Simulation summary

[r2SCAN meta-GGA] Mn_Al substitutional defect at the Σ7 (321)[-111] symmetric tilt GB in RuAl (CsCl type), solute on the Al site 2.8 Å away from the interface plane, boundary area of 1.00 nm² per solute atom (remark: not checked against measurements): impurity segregation energy with respect to a substitutional lattice site in bulk RuAl (negative if bound) = 0.04 eV
[r2SCAN meta-GGA] Ti substituting for Ru at the coincidence interface of RuAl(110) with N-terminated TiN(111), substituting for Ru 0.4 Å from the interface plane, one solute atom per 1.64 nm², matched at 13:21 surface cells, rotated by 11.3°, TiN strained by 1.7% and -1.2% (remark: not checked against measurements; an idealized interface, with no sites tried inside the TiN): impurity segregation energy with respect to a substitutional lattice site in bulk RuAl (negative if bound) = -1.79 eV
[r2SCAN meta-GGA] Mo substituting for Ru at the coincidence interface of RuAl(110) with O-terminated α-quartz SiO2(0001), substituting for Ru 2.5 Å from the interface plane, one solute atom per 1.26 nm², matched at 10:6 surface cells, rotated by 0°, SiO2 strained by 1.1% and -1% (remark: not checked against measurements; an idealized interface, with no sites tried inside the SiO2; the partner has distorted; may not be fully relaxed; the host has moments that may be an artifact; the interface was relaxed in a higher electronic state): impurity segregation energy with respect to a substitutional lattice site in bulk RuAl (negative if bound) = -2.23 eV
[r2SCAN meta-GGA] Ti_Al substitutional defect at the coincidence-site interface of RuAl(110) and cubic (3C) SiC(111) with Si termination, substitution at the most compressed Al site, coverage one solute per 1.64 nm², 13 and 20 surface cells matched, relative rotation 16.1°, SiC strained 0.8% and -1.3% (remark: not checked against measurements; an idealized interface, with no sites tried inside the SiC; the host has moments that may be an artifact): impurity segregation energy with respect to a substitutional lattice site in bulk RuAl (negative if bound) = 0.20 eV